r²SCAN + T-matrix and Boltzmann transport predicts that a gold atom occupying a carbon lattice site in zinc-blende silicon carbide (charge +3, no free-carrier scattering) (remark: this method missed its lab check on dopants that give free carriers; the defect's scattering is probably a little low; rough, as it's largely extrapolated to long waves) has a κ_lat(300 K) at a defect concentration of 1×10²¹ cm⁻³ of 38.2 W/mK.